Calculated properties

* bare Ir(111) slab, surface Ir atom (bonded to 9 Ir, and to F of the adsorbate; level with the adsorbate-free surface's top heavy atom; Ir-Ir 2.65 to 2.77 Å, Ir-adsorbate F 2.20 Å; one of 2 alike) beside the adsorbed product of the step WF6 → WF5* + F*, θ = 0.98 nm⁻²: r2SCAN ΔSCF on r2SCAN+rVV10 geometries (remark: its lab check passed, but had no case like this; the product may have lower forms) core-level Ir 4f7/2 binding energy (from the Fermi level, calibrated to one measured line) 60.56 eV, core-level Ir 4f7/2 binding-energy shift (relative to the substrate's own line) -0.25 eV, initial-state part of the Ir 4f7/2 shift (relative to the substrate's own line) -0.24 eV, final-state (screening) part of the Ir 4f7/2 shift (relative to the substrate's own line) -0.01 eV